Computed values

Within PET-OMat-S (machine-learned potential), Rb3TlCl4 (I4/mmm) (remark: without LO-TO splitting) is found to have a highest zone-center phonon of 117 cm-1. Cs2FH2I3 (Fmm2, #42) was studied in HSE (remark: without LO-TO splitting), where its highest zone-center phonon equals 3413 cm-1. Cd3SSe2 (Cmc21, #36) was studied in r²SCAN (remark: without LO-TO splitting), where its highest zone-center phonon equals 273 cm-1. CuMg5Y (P4/mmm, #123) was studied in HSE (remark: without LO-TO splitting), where its highest zone-center phonon equals 250 cm-1. Within r²SCAN, Cd4HgS4Te (Imm2, #44) (-1% biaxial strain in the (001) plane) (remark: without LO-TO splitting) is found to have a highest zone-center phonon of 278 cm-1. Within GGA-PBEsol, MgZn4Se5 (R-3m) (remark: without LO-TO splitting) is found to have a highest zone-center phonon of 277 cm-1. Within GGA-PBEsol, Cl4InNa2Tl (P2/m, #10) (on the lattice of Na2TlInBr4) (remark: without LO-TO splitting) is found to have a highest zone-center phonon of 140 cm-1. Within MACE-MPA-0 (machine-learned potential), CoMn2Sn (F-43m, #216) (+2% biaxial strain in the (111) plane, other dimensions held) (remark: without LO-TO splitting) is found to have a highest zone-center phonon of 197 cm-1. Within r²SCAN, B2Mn3Pt (Fmm2, #42) (remark: without LO-TO splitting) is found to have a highest zone-center phonon of 482 cm-1. Within HSE, GeO8SiZr2 (I-4m2, #119) (remark: without LO-TO splitting) is found to have a highest zone-center phonon of 982 cm-1. AtBiS (P21/m, #11) (+3% uniaxial strain along [100]) was studied in DFT-LDA (remark: without LO-TO splitting), where its highest zone-center phonon equals 248 cm-1. Within GGA-PBEsol, Al5As4Sb (I-4m2, #119) (-0.5% uniaxial strain along [001]) (remark: without LO-TO splitting) is found to have a highest zone-center phonon of 373 cm-1.